Calculated properties

According to DFT-PBE, a neutral missing Rb atom (V_Rb) in Rb₃AuO₂ [R3̄c] (relative to the pure elements, supercell of 24 atoms) has an E_f of 1.3 eV.